Simulation summary

Calculations on Zr(MeCp)(CH3) adsorbed on Al-terminated D023-ZrAl3(110) with rev-vdW-DF2 yield a shortest bond from adsorbate Zr to surface Al of 2.83 Å, a shortest bond from adsorbate C to surface Al of 2.16 Å, a longest Zr-C bond length within the adsorbate of 2.56 Å and a longest C-C bond length within the adsorbate of 1.50 Å.